DFT results

| formula | symmetry | method | calculated band gap [eV] |
|---|---|---|---|
| InGaAlP3 | Imm2 | HSE06@PBE | 2.22 |